Task: estimate the r2SCAN+rVV10 result for the reaction Sr-O + NH3 → Sr-NH2 + H-O of one molecule with one Sr-O bond in amorphous SrTiO3 (at one 2.54 Å bond picked for a low transition state, with the attacked Sr bonded to 6 O, and the leaving O to 1 Ti and 3 Sr at angles of 98°, 109° and 133° to the bond, before the molecule comes) (remark: a learned potential made the glass).
Answer: Bader charge of the attacked Sr 1.62 e and Bader charge of the leaving O -1.29 e